Simulation summary

β-gallium oxide, substitutional cadmium impurity at the gallium site (CdGa), charge 0, spin 1/2, on the Ga site with 6 O at a mean 2.00 Å, about C1 symmetry, nucleus: O with 3 Ga at 1.86 to 2.07 Å and 1 Cd at 2.21 Å, 4.35 Å from the atom with the most spin
functional: DD-PBE0 on HSE06 geometries
¹⁷O Fermi contact term: -23.7 MHz
anisotropic ¹⁷O hyperfine coupling constant b (A∥ = a + 2b): -17.6 MHz
¹⁷O quadrupole coupling constant: -2.30 MHz
N↑ − N↓ in the atom's Voronoi cell: 0.103 electrons

ordered Hf0.5Zr0.5O2 (space group Pc), titanium–hydrogen defect pair (Ti_Hf–H_i), polar orthorhombic phase, Hf and Zr in alternate (001) planes, charge 0, spin 1/2, about C1 symmetry, nucleus: O with 1 H at 0.97 Å, 1 Ti at 2.15 Å, 1 Hf at 2.26 Å and 1 Zr at 2.33 Å, 2.15 Å from the atom with the most spin
functional: DD-PBE0 on HSE06 geometries
¹⁷O Fermi contact term: 2.98 MHz
anisotropic ¹⁷O hyperfine coupling constant b (A∥ = a + 2b): -1.20 MHz
¹⁷O quadrupole coupling constant: -6.16 MHz
N↑ − N↓ in the atom's Voronoi cell: 0.008 electrons

quartz (silica) (space group P3_221), substitutional mercury impurity at the silicon site (HgSi), charge -1, spin 1/2, about C2 symmetry, nucleus: O with 2 Si at 1.62 to 1.63 Å, 4.41 Å from the atom with the most spin, mean of 2 alike
functional: HSE06
¹⁷O Fermi contact term: -0.59 MHz
anisotropic ¹⁷O hyperfine coupling constant b (A∥ = a + 2b): -2.50 MHz
¹⁷O quadrupole coupling constant: -4.94 MHz
asymmetry parameter η: 0.39
N↑ − N↓ in the atom's Voronoi cell: 0.013 electrons
p-orbital spin population in the atom's PAW sphere: 0.012 electrons

α-Al2O3 (space group R-3c), Cl on O's site next to F on O's site, charge -1, spin 1/2, about C1 symmetry, nucleus: O with 3 Al at 1.76 to 1.85 Å, 2.6 Å from the atom with the most spin
functional: r2SCAN on HSE06 geometries
remark: this charge is never the stable one; in a test radical the isotropic part was over 25% off the all-electron value
¹⁷O Fermi contact term: -63.7 MHz
anisotropic ¹⁷O hyperfine coupling constant b (A∥ = a + 2b): -6.84 MHz

m-zirconia, germanium–lanthanum defect pair (GeZr–LaZr), charge 0, spin 1/2, about C1 symmetry, nucleus: O with 3 Zr at 2.13 to 2.18 Å and 1 O at 2.15 Å, with the most spin
functional: PBEsol on HSE06 geometries
remark: a lower, rearranged state exists
¹⁷O Fermi contact term: -43.4 MHz
anisotropic ¹⁷O hyperfine coupling constant b (A∥ = a + 2b): -75.4 MHz
¹⁷O quadrupole coupling constant: -6.45 MHz
N↑ − N↓ in the atom's Voronoi cell: 0.477 electrons

rutile germanium dioxide, substitutional gold impurity at the germanium site (AuGe), charge -1, spin 1, about D2h symmetry, nucleus: O with 2 Ge at 1.82 to 1.84 Å and 1 Au at 2.08 Å, 2.08 Å from the atom with the most spin, mean of 4 alike
functional: DD-PBE0 on HSE06 geometries
¹⁷O Fermi contact term: -50.0 MHz
anisotropic ¹⁷O hyperfine coupling constant b (A∥ = a + 2b): -13.4 MHz
¹⁷O quadrupole coupling constant: 8.29 MHz
N↑ − N↓ in the atom's Voronoi cell: 0.150 electrons

monoclinic hafnium oxide, sulfur–tantalum defect pair (SO–TaHf), charge 0, spin 1/2, on the O site with 3 Hf at a mean 2.08 Å, about C1 symmetry, nucleus: O with 2 Hf at 2.06 to 2.08 Å and 1 Ta at 2.10 Å, 2.1 Å from the atom with the most spin
functional: PBEsol on HSE06 geometries
¹⁷O Fermi contact term: 2.62 MHz
anisotropic ¹⁷O hyperfine coupling constant b (A∥ = a + 2b): -3.73 MHz
N↑ − N↓ in the atom's Voronoi cell: 0.048 electrons

zinc oxide, silver–sodium defect pair (AgZn–NaZn), charge 0, spin 1, about Cs symmetry, nucleus: O with 2 Zn at 1.95 Å, 1 Ag at 2.06 Å and 1 Na at 2.24 Å, 2.06 Å from the atom with the most spin
functional: DD-PBE0 on HSE06 geometries
¹⁷O Fermi contact term: -21.9 MHz
anisotropic ¹⁷O hyperfine coupling constant b (A∥ = a + 2b): -32.1 MHz
¹⁷O quadrupole coupling constant: -8.33 MHz
N↑ − N↓ in the atom's Voronoi cell: 0.428 electrons

zircon-type hafnium silicate, aluminum–nitrogen defect pair (AlSi–NO), charge +3, spin 1/2, about C1 symmetry, nucleus: O with 1 Si at 1.63 Å and 2 Hf at 2.11 to 2.33 Å, 2.85 Å from the atom with the most spin
functional: DD-PBE0 on HSE06 geometries
¹⁷O Fermi contact term: -3.84 MHz
anisotropic ¹⁷O hyperfine coupling constant b (A∥ = a + 2b): -1.83 MHz
¹⁷O quadrupole coupling constant: -3.07 MHz
N↑ − N↓ in the atom's Voronoi cell: 0.010 electrons

magnesium oxide, gallium–hydrogen defect pair (Ga_Mg–H_i), charge +1, spin 1/2, about C4v symmetry, nucleus: O with 1 H at 1.03 Å and 5 Mg at 1.93 to 2.18 Å, 1.03 Å from the atom with the most spin
functional: HSE06
remark: this charge is never the stable one
¹⁷O Fermi contact term: -168 MHz
anisotropic ¹⁷O hyperfine coupling constant b (A∥ = a + 2b): -28.5 MHz
¹⁷O quadrupole coupling constant: -5.00 MHz
asymmetry parameter η: 0.00
N↑ − N↓ in the atom's Voronoi cell: 0.156 electrons
Ns↑ − Ns↓ in the atom's PAW sphere: 0.018 electrons

tetragonal strontium titanate (space group I4/mcm), substitutional rhenium impurity at the titanium site (ReTi), charge +2, spin 1/2, about C1 symmetry, nucleus: O with 1 Re at 1.96 Å, 1 Ti at 1.99 Å and 2 Sr at 2.73 to 2.80 Å, 1.96 Å from the atom with the most spin
functional: PBEsol on HSE06 geometries
remark: some of the distortion may be the host's own
¹⁷O Fermi contact term: 1.21 MHz
anisotropic ¹⁷O hyperfine coupling constant b (A∥ = a + 2b): -6.67 MHz
¹⁷O quadrupole coupling constant: -2.35 MHz
N↑ − N↓ in the atom's Voronoi cell: 0.053 electrons

cubic Y2O3 (space group Ia-3), Si on Y's site, charge +2, spin 1/2, on the Y site with 6 O at a mean 2.28 Å, about C1 symmetry, nucleus: O with 1 Si at 1.68 Å and 3 Y at 2.53 to 2.79 Å, 2.92 Å from the atom with the most spin
functional: PBEsol on HSE06 geometries
¹⁷O Fermi contact term: -1.54 MHz
anisotropic ¹⁷O hyperfine coupling constant b (A∥ = a + 2b): -7.79 MHz
¹⁷O quadrupole coupling constant: -3.59 MHz
N↑ − N↓ in the atom's Voronoi cell: 0.048 electrons

A-lanthanum oxide, fluorine–vacancy defect pair (FO–VO), charge -3, spin 1, on the O site with 6 La at a mean 2.73 Å and the O site with 4 La at a mean 2.39 Å, about C1 symmetry, nucleus: O with 4 La at 2.36 to 2.45 Å, 5.97 Å from the atom with the most spin
functional: r2SCAN on HSE06 geometries
remark: the ground state is unsure; in a test radical the isotropic part was over 25% off the all-electron value
¹⁷O Fermi contact term: -3.71 MHz
anisotropic ¹⁷O hyperfine coupling constant b (A∥ = a + 2b): -0.35 MHz

C (space group Fd-3m), O on C's site next to O on C's site, charge +1, spin 1/2, about Cs symmetry, nucleus: O with 3 C at 1.50 to 1.53 Å, part of the defect, 2.99 Å from the atom with the most spin
functional: DD-PBE0 on HSE06 geometries
¹⁷O Fermi contact term: -17.2 MHz
anisotropic ¹⁷O hyperfine coupling constant b (A∥ = a + 2b): -0.45 MHz
¹⁷O quadrupole coupling constant: 15.6 MHz
N↑ − N↓ in the atom's Voronoi cell: 0.003 electrons

anatase titanium dioxide (space group I4_1/amd), fluorine–nitrogen defect pair (FO–NO), charge +1, spin 1/2, about Cs symmetry, nucleus: O with 3 Ti at 1.92 to 2.00 Å, 3.05 Å from the atom with the most spin, mean of 2 alike
functional: HSE06
remark: this charge is never the stable one
¹⁷O Fermi contact term: -2.41 MHz
anisotropic ¹⁷O hyperfine coupling constant b (A∥ = a + 2b): -2.13 MHz
¹⁷O quadrupole coupling constant: 1.28 MHz
asymmetry parameter η: 0.66
N↑ − N↓ in the atom's Voronoi cell: 0.013 electrons
p-orbital spin population in the atom's PAW sphere: 0.010 electrons